With VASP (PBEsol), we obtain for SiGe grown at 700 °C with 5% Ge and B doping of 10^16.1 cm⁻³ (remark: an upper limit) a log10 of the compensating charge per cm³ of 12. With HSE (25% exact exchange in Si, 33% in Ge) defect energies with mass action, we obtain for 10^20 cm⁻³ Ga-doped germanium grown at a temperature of 850 °C (remark: an upper limit) a log10 of the compensating charge per cm³ of 12. Calculations on SnSe doped to 10^16 cm⁻³ with potassium and grown at 320 °C with the anion chemical potential a fraction 1 of the way from the anion-poor to the anion-rich limit with HSE (33% exact exchange) defect energies in mass action (remark: an upper limit) yield a log10 of the compensating charge per cm³ of 12. Calculations on zinc-doped GaSb with a dopant concentration of 10^19.26 cm⁻³, annealed at 350 °C after growth at 415 °C, an anion share of 0.55 and a hydrogen partial pressure of 10^−4 bar with HSE (33% exact exchange) defect energies in mass action (remark: an upper limit) yield a log10 of the compensating charge per cm³ of 12. Calculations on WSe2 doped to 10^20.6 cm⁻³ with niobium and grown at 1000 °C with the anion chemical potential a fraction 0.75 of the way from the anion-poor to the anion-rich limit with HSE06 defect energies with mass action (remark: an upper limit) yield a log10 of the compensating charge per cm³ of 12. With our DFT code (r2SCAN), we obtain for beryllium-doped BAs with a dopant concentration of 10^18.8 cm⁻³, annealed at 575 °C after growth at 900 °C, an anion share of 0.5 and a hydrogen partial pressure of 10^−3 bar (remark: an upper limit) a log10 of the compensating charge per cm³ of 12. Calculations on CuAlO2 with Mg impurities at 10^17.1 cm⁻³, obtained under growth conditions of T = 1100 °C, anion share 0.62 and Cu share 1 with VASP (PBEsol) yield a log10 of the compensating charge per cm³ of 15.52 and a supersaturation of -1.80 eV. Calculations on SnS doped to 10^18.4 cm⁻³ with sodium and grown at 300 °C with the anion chemical potential a fraction 1 of the way from the anion-poor to the anion-rich limit with our DFT code (r2SCAN) (remark: an upper limit) yield a log10 of the compensating charge per cm³ of 12.